Computed values

WMoS4 (Cmm2), sheet, 2 layers by PET-MAD-S 1.6+D3(BJ) (machine-learned potential) -> cleavage energy 0.53 J/m2